Computed values

Q: What does DFT (PBEsol) give for NaRa2O6Br (Fm-3m) (-0.5% biaxial strain in the (001) plane)?
A: The average volume per atom is 14.2 Å^3/atom.